Calculated properties

According to r²SCAN on r²SCAN+rVV10 geometries, a substrate-free HfO₂ film 5 cation layers thick, cut parallel to the (111) plane of the monoclinic P21/c crystal (H₂O coverage of 6 per 49 Å² on each side) (remark: not checked against measurements; some molecules are loosely bound and turn easily; sensitive to the arrangement of H) has an absolute vacuum-level difference between the two surfaces of 0.01 eV.

According to PBEsol, the layered hexagonal polymorph of Al₀.₇₅Sc₀.₂₅N (kept unbuckled) with zinc on 18.8% of the metal sites and 6.25% of the nitrogen sites vacant for charge balance (cell and ions relaxed to zero stress, single Al₂₇Sc₁₂Zn₉N₄₅ SQS cell) (remark: the same calculation in HSE06 missed its lab check) has a theoretical bandgap (counting any defect levels) of 0.93 eV.

At the ωB97X-D3(BJ) level, gaseous Si(tBu)F3⁻ (doublet, anion of: (tert-butyl)trifluorosilane) (remark: the ion is at best metastable) shows a distance from central Si to ligand C of 1.936 Å, a distance from the Si centre to the nearest ligand F atom of 1.655 Å, a longest Si–F distance from the central atom to a ligand of 1.709 Å, a smallest ∠(C–Si–F) of 97 °, a ∠(C–Si–F)_max of 104 ° and a minimum bond angle θ(F–Si–F) of 93 °.

At the PBEsol level, Ti-substituted Pca2₁ HfO₂, 6.25% of cation sites ((001) film, -1% biaxial strain, Hf₃₀Ti₂O₆₄ SQS cell, single domain, axis 1 = long axis, axis 3 ∥ P (fluorite reference)) (remark: not checked against measurements) shows a clamped-film piezoelectric coefficient d33,f along the film normal of -2.66 pm/V.

At the r²SCAN ΔSCF level, F on O's site next to P on Si's site in α-quartz SiO2 [P3221] (charge -2, atom: Si with 3 O at 1.67 to 1.72 Å, 1 F at 1.71 Å and 1 P at 2.44 Å, 1.2 Å from the defect) (remark: such values missed their lab check; the frozen core may make Si's shifts 10 to 20% too large) shows a Si 2p XPS chemical shift relative to the defect-free host of -2.70 eV, a Si 2p BE shift due to initial-state effects, relative to the perfect lattice of -1.91 eV and a core-hole screening component of the silicon 2p XPS chemical shift vs. the defect-free crystal of -0.79 eV.

According to transition-state theory on r²SCAN+rVV10, the reaction BuSH → C4H9S* + H* (by C-H scission; BuSH = butanethiol) on clean Pt(111) (surface cell area 1.07 nm², p = 10 Pa) (remark: this method missed its lab check on sticking probabilities; its electronic state is in doubt; with estimated vibrations) has a log10 of the attempt frequency for reaction from the adsorbed state in s⁻¹ at 250 °C of 12.7 and a log k (base 10, k in s⁻¹) for the surface reaction from the adsorbed state at 250 °C of 5.1.

According to LAK on r²SCAN geometries, a Zn atom (with a share of the trapped electrons; neighbours O at 2.06 and 2.08 Å; nearest metal Zn at 2.53 Å; 1.34 Å from the defect) at an O vacancy holding one H (charge -1; as H on metal; the missing O was bonded to 2 Ga and 2 Zn; nearest metals Zn at 1.3 Å, Zn at 1.6 Å, Ga at 2.3 Å, In at 2.8 Å and Ga at 3.2 Å) in amorphous InGaZnO₄ cooled from the melt at 3 K/ps (remark: such values missed their lab check; a learned potential made the glass; it may ionize in a larger cell; metals trap two of the electrons, and in HSE06 such forms are almost never as stable as charge +1; the sign means little, as η is near 1) has a C_Q(⁶⁷Zn) of 23.5 MHz and an electric field gradient asymmetry parameter of 0.96.

According to r²SCAN+rVV10, the etch reaction MgF2(s) + 2 HNMe2(g) → Mg(NMe2)2(g) + 2 HF(g) of MgF₂(s) [P42/mnm] has an energy change of the overall reaction per etched atom of 7.29 eV.

According to rev-vdW-DF2//r²SCAN+rVV10, atomic F adsorbed on chlorinated rutile TiO2(110), with 2.6 terminal Cl and 2.6 bridging Cl per nm² (coverage 0.87 per nm²) (remark: not checked against measurements; depends on the slab's thickness; a bond of the surface opens) has an E_ad (negative values indicate attraction to the surface) of -3.52 eV and an adsorption energy with respect to 1/2 F₂(g) of -2.34 eV.

According to DD-r²SCAN, Ni on Si's site in diamond cubic Si [Fd-3m] (net spin 0 μB at charge 0 and 1 μB at charge -1) (remark: the spin is unsure; the carrier changes its orbital on the way; such barriers missed their lab check, and real ones can be far lower) has a Marcus barrier for electron capture in charge state 0 of 0.30 eV.

At the a mean-field microkinetic model on rev-vdW-DF2 (worse than guessing on published processes) level, Ir-on-Ir(111) thermal ALD (pulse order: Ir(Me-amd)(CO)₂, HI, H₂) (doses: 10 Pa for 2 s then 100 Pa for 10 s then 100 Pa for 10 s, with 5 s purges, Me-amd: N,N'-dimethylacetamidinate) (remark: this model missed its lab check; the model has no sink for the precursor's carbon, so any that stays limits growth; by-products leave only because the model's crowding weakens their binding; unlimited, CVD-like growth from an endless supply of gas, with solid C favoured) shows a net growth per cycle (GPC) of Ir at 400 °C of 170 atoms/nm².

At the rev-vdW-DF2 level, the reaction Ru(dmpd)* + H* → Ru* + Hdmpd* on Ru(10-11) (Hdmpd: 2,4-dimethyl-1,3-pentadiene, dmpd: 2,4-dimethylpentadienyl) (remark: this method puts whole depositions too far uphill) shows a ΔE_r (each adsorbed species calculated separately) of 0.52 eV.

At the r2SCAN level, interstitial O paired with Mg substituting for Cu in copper [Fm3̄m, No. 225] (108-atom host supercell) (remark: not checked against measurements) shows a binding energy of the lowest-energy configuration found (positive = attractive) of 0.794 eV.

According to HSE06-D3(BJ)//r²SCAN+rVV10, the reaction O-H* + MoO2(acac)2 → O-MoO(OH)(acac)2* (MoO2(acac)2 = bis(acetylacetonato)dioxomolybdenum) on a-MoO₃ with 4.1 OH/nm² (Mo native oxide model) (1.46 nm² periodic slab model) (remark: r2SCAN+rVV10 missed its lab check on barriers; from a constrained structure, not a true saddle; one patch of a glass that a learned potential made) has an energy barrier with respect to the adsorbed state of 0.86 eV and an apparent barrier (transition state vs. separated reactants) of -0.81 eV.

At the r²SCAN on r²SCAN+rVV10 geometries level, the adsorbed product of the step O-H* + O-Mg(C5H5)* → (O)2Mg* + CpH (earlier: MgCp2 binds at O-H and loses Cp as CpH) on hydroxyl-covered MgO(111) bearing 13.1 bridge-bonded OH per nm² (adsorbate coverage of 1.09 per nm²) (remark: the product may have lower forms) shows an adsorption-induced vacuum level shift ΔE_vac (relative to the surface without adsorbate) of 0.03 eV.

At the ωB97M(2)//PBE0-D3(BJ) level, the gas-phase reaction AlMe2(OMe) → AlMe2 + OMe (remark: not checked against measurements) shows a reaction enthalpy for bond cleavage at 298 K of 489.5 kJ/mol.